Formula & Symmetry & Case & Theory & Computed band-gap energy [eV] & experiment \\
\hline
B1 yttrium nitride & - & biaxially strained by +1% in the (001) plane & r2SCAN meta-GGA & 0.5 & unstrained YN (Fm-3m): band gap = 1.5 eV \\
B1 vanadium carbide & - & +3.38% [110]/[001] shear strain & HSE06 hybrid DFT & 0.0 & unstrained VC (NaCl type, Fm-3m): band gap = 0 eV (a metal, no gap) \\
In2Cu & C2/c & - & HSE12 & 0.0 & - \\
Zn6S2Se3Te & P3m1 & - & PBE0 & 2.0 & - \\
SrIn2S2Se2 & Cccm & - & HSE06 hybrid DFT & 2.9 & - \\
Ni4Al3Ge & Im-3m & - & r2SCAN meta-GGA & 0.0 & - \\
CoPt2Pd & P-1 & - & PBEsol+DMFT & 0.0 & - \\
LaIrH6 & R-3m & -2.4% biaxial strain in the (11-20) plane & DFT (PBEsol) & 2.1 & - \\
RuZn6 & Fm-3m & - & PBEsol+DMFT & 0.0 & - \\
tricopper arsenide (Cu3As) & Pm-3m & - & HSE06 hybrid DFT & 1.7 & - \\
La2AlTe & Cmcm & - & r2SCAN meta-GGA & 0.0 & - \\
C2INO & P-1 & 8 GPa & r2SCAN0 & 2.5 & - \\
MgAl5 & P-62m & - & HISS & 0.0 & - \\
Mg2Pd3Si & R-3m & - & DFT (PBEsol) & 0.0 & - \\
AlB2-type NbB2 & P6/mmm & -1.6% biaxial strain in the (10-10) plane & rev-vdW-DF2 & 0.0 & unstrained NbB2 (AlB2 type, P6/mmm): band gap = 0 eV (a metal, no gap) \\
stannite copper zinc germanium sulfide & - & biaxially strained by -1.5% in the (001) plane & M05-2X & 4.6 & unstrained Cu2ZnGeS4 (stannite, I-42m): band gap = 2.25 eV (300 K, direct) \\